Calculated properties

reaction MoF6(g) + 7/2 SiH3N(CH3)2(g) → MoSi2(s) + 3/2 SiF4(g) + 7/2 CH3NCH2(g) + 7 H2(g) / ωB97M(2) with measured sublimation enthalpies and rev-vdW-DF2's formation energy of the solid (remark: the same calculation in ωB97M-V missed its lab check) / 298 K reaction enthalpy -5.05 eV
reaction Mo(PhEt)2(g) → Mo(s) + 2 cyclo[C(CHCH2)CHCHCHCHCH](g) + 2 H2(g), PhEt: ethylbenzene / CCSD(T) with measured sublimation enthalpies / 298 K reaction enthalpy 1.08 eV
the reaction Ru(C2H5)Cp(CO)2(g) + 7 O2(g) → Ru(s) + 7 CO2(g) + 2 CO(g) + 5 H2(g) / ωB97M(2) with measured sublimation enthalpies (remark: the same calculation in ωB97M-V missed its lab check) / 298 K reaction enthalpy -27.67 eV
the reaction Nb(CH3)3Cl2(g) + 37/4 SiH2Cl2(g) → NbSi2(s) + 17/4 SiCl4(g) + 3 SiH3CH3(g) + 3 H2(g) + 7/2 HCl(g) / ωB97M(2) with measured sublimation enthalpies and rev-vdW-DF2's formation energy of the solid (remark: the same calculation in ωB97M-V missed its lab check) / 298 K reaction enthalpy -2.06 eV
the reaction 7/3 AlH3(N(CH3)3)(g) + 1/4 [CuCl]4(g) → CuAl2(s) + 1/3 AlCl3(g) + 7/3 N(CH3)3(g) + 7/2 H2(g) / ωB97M(2) with measured sublimation enthalpies and rev-vdW-DF2's formation energy of the solid (remark: the same calculation in ωB97M-V missed its lab check) / 298 K reaction enthalpy -0.91 eV
reaction 8/3 Ti(CH3)Cl3(g) + 10/3 Al(CH3)3(g) → TiAl2(s) + 5/3 TiCl4(g) + 4/3 Al(CH3)2Cl(g) + 10 CH3(g) / ωB97M(2) with measured sublimation enthalpies and rev-vdW-DF2's formation energy of the solid (remark: the same calculation in ωB97M-V missed its lab check) / 298 K reaction enthalpy 15.76 eV
reaction 3 IrCp(CO)2(g) + 5 SiH4(g) → Ir3Si5(s) + 3 CpH(g) + 6 CO(g) + 17/2 H2(g) / ωB97M-V with measured sublimation enthalpies and rev-vdW-DF2's formation energy of the solid (remark: this method missed its lab check) / 298 K reaction enthalpy -3.44 eV
reaction CoCp(CO)2(g) + AlI3(g) + 5/2 H2(g) → CoAl(s) + CH3CHCH2(g) + C2H4(g) + 2 CO(g) + 3/2 I2(g) / ωB97M(2) with measured sublimation enthalpies and rev-vdW-DF2's formation energy of the solid (remark: the same calculation in ωB97M-V missed its lab check) / 298 K reaction enthalpy 4.25 eV